## zircon-type dysprosium vanadate (1 0 0)
band alignment in G0W0 (on r²SCAN's bands) results
remark: 4f levels left out
G0W0 ionization potential of the most stable surface: 9.09 eV
EA (G0W0, most stable surface): 3.88 eV

## shortite Na2Ca2(CO3)3 (0 1 0)
band alignment in G0W0 (on r²SCAN's bands) results
remark: a learned potential puts a cut that couldn't be used 0.09 J/m² lower
G0W0 ionization potential of the most stable surface: 7.64 eV
EA (G0W0, most stable surface): -0.57 eV

## Ba5(AsO4)3F apatite (0001)
band alignment in G0W0 (on r²SCAN's bands) results
G0W0 ionization potential of the most stable surface: 7.42 eV
EA (G0W0, most stable surface): 0.07 eV

## tetragonal Ca3TiO5 (1 0 0) (space group I4/mcm, #140)
band alignment in G0W0 (on r²SCAN's bands) results
remark: a learned potential puts a cut that couldn't be used 0.10 J/m² lower; the crystal distorts in a learned potential
G0W0 ionization potential of the most stable surface: 3.63 eV
EA (G0W0, most stable surface): -1.72 eV